Simulation summary

| Formula | System | Functional | Remark | Shortest O-Ru distance (adsorbate O, surface Ru) [Å] | Shortest C-Ru distance (adsorbate C, surface Ru) [Å] | d_max(O-C) within the adsorbate [Å] | d(O–H) in the adsorbate [Å] |
|---|---|---|---|---|---|---|---|
| COOH adsorbed on Ru(10-15) precovered with 8.9 CO per nm² | 1.35 nm² cell | rev-vdW-DF2 | the layer rearranges into a higher form than its reference, and a lower one may exist; the search may have missed a lower arrangement of the layer | 2.10 | 2.03 | 1.32 | 0.99 |